{"formula": "low-cristobalite SiO2(101) with 4.9 single silanol groups per square nanometre", "case": "reaction O-H* + MoCl5 → O-MoCl4* + HCl (first ligand exchange), lateral cell area of 1.63 nm²", "xc": "HSE06-D3(BJ)//r2SCAN+rVV10 with a ωB97M-V cluster correction", "remark": "r2SCAN+rVV10 missed its lab check on barriers", "barrier height referenced to the adsorbed state [eV]": 0.52, "transition state energy with respect to the isolated reactants [eV]": -0.54, "Ea,rev (from an intermediate) [eV]": 0.60, "overall reaction barrier, maximum energy rise from any state to a subsequent state, including product desorption [eV]": 0.52}
{"formula": "H-covered Si(111) with one adatom bound to each topmost Si", "case": "etch step (*Si)GeHCl2 + HCl(g) → *SiH + GeHCl3(g) (HCl breaking the last Ge-Si back bond), 1.15 nm² slab model", "xc": "HSE06-D3(BJ)//r2SCAN+rVV10 with a ωB97M-V cluster correction", "remark": "r2SCAN+rVV10 missed its lab check on barriers", "E_act (adsorbed reactants → TS) [eV]": 2.26, "barrier height relative to the separated reactants [eV]": 2.02, "transition-state energy relative to the adsorbed products [eV]": 2.30}